Crystal; System; Theory; Remark; Result
Al in place of Zn at the 180° domain wall on (21-30) in wurtzite ZnO; an IDB* with a kink every 2½ cells, whose step moves those kinks, charge +1, one defect per 89 Å² of wall; PBEsol on r²SCAN+rVV10 geometries; "not checked against measurements; uncorrected for its images' field, which can attract the wall"; "defect binding energy at the domain wall, where positive values favour binding 0.110 eV; defect energy offset between the two domains, magnitude 0.001 eV"
Sc in place of Al paired with Sc in place of Al at the 180° domain wall on (21-30) in wurtzite AlN; an IDB* with a kink every 2½ cells, whose step moves those kinks, charge 0, defect at (0.333, 0.667, 0) and (-0.333, 0.333, -0.5) of the non-polar parent's cell, one defect per 82 Å² of wall; r²SCAN+rVV10; not checked against measurements; "defect binding energy at the domain wall, where positive values favour binding 0.125 eV; defect energy offset between the two domains, magnitude 0.000 eV"
H⁺ bound to O at the 180° (010) domain wall in orthorhombic Pca2_1 ZrO2; with the tetragonal pattern kept and the polar layers in register, charge +1, defect at (0.25, 0.75, 0.25) of the non-polar parent's cell, 3-fold O site, one defect per 54 Å² of wall; LDA on r²SCAN+rVV10 geometries; "not checked against measurements; the proton changes its anion as the wall passes; the wall slides freely from some places; a lower form on the path isn't counted; uncorrected for its images' field, which can attract the wall"; defect binding energy at the domain wall, where positive values favour binding -0.009 eV
Ta in place of Hf paired with N in place of O at the 180° domain wall on (010) in polar orthorhombic (Pca21) HfO2; with the tetragonal pattern reversed and the polar layers in register, which is locally Pbca, charge 0, defect at (0, 0, 0) and (0.25, -0.25, -0.25) of the non-polar parent's cell, 3-fold O site, one defect per 53 Å² of wall; r²SCAN+rVV10; not checked against measurements; "defect binding energy at the domain wall, where positive values favour binding -0.004 eV; defect energy offset between the two domains, magnitude 0.426 eV"
H_O at the 180° domain wall on (100) in polar orthorhombic Hf0.5Zr0.5O2 (space group Pca2_1); with the tetragonal pattern reversed and the polar layers in register, cations ordered in planes that alternate along c, charge +1, defect at (0.25, 0.75, 0.25) of the non-polar parent's cell, 3-fold O site, one defect per 51 Å² of wall; HSE06 on r²SCAN+rVV10 geometries; "not checked against measurements; the two domains differ here, though by symmetry they shouldn't; the wall doesn't stay at some places; the wall slides freely from some places; uncorrected for its images' field, which can attract the wall"; defect binding energy at the domain wall, where positive values favour binding 0.407 eV
Ce_Hf at the 180° domain wall on (010) in polar orthorhombic Hf0.5Zr0.5O2 (space group Pca2_1); with the tetragonal pattern reversed and the polar layers in register, which is locally Pbca, cations ordered in planes that alternate along c, charge 0, defect at (0, 0, 0) of the non-polar parent's cell, one defect per 53 Å² of wall; r²SCAN on r²SCAN+rVV10 geometries; not checked against measurements; "defect binding energy at the domain wall, where positive values favour binding 0.017 eV; defect energy offset between the two domains, magnitude 0.000 eV"
Ge_Al at the 180° (11-20) domain wall in wurtzite AlN; the armchair inversion boundary, charge +1, one defect per 107 Å² of wall; LDA on r²SCAN+rVV10 geometries; "not checked against measurements; uncorrected for its images' field, which can attract the wall"; "defect binding energy at the domain wall, where positive values favour binding -0.009 eV; defect energy offset between the two domains, magnitude 0.000 eV"
Al in place of Hf at the 180° domain wall on (010) in polar orthorhombic (Pca21) HfO2; with the tetragonal pattern reversed and the polar layers in register, which is locally Pbca, at -2% biaxial strain across the polar axis, charge -1, defect at (0, 0, 0) of the non-polar parent's cell, one defect per 52 Å² of wall; PBEsol on r²SCAN+rVV10 geometries; "not checked against measurements; uncorrected for its images' field, which can attract the wall"; "defect binding energy at the domain wall, where positive values favour binding 0.018 eV; defect energy offset between the two domains, magnitude 0.000 eV"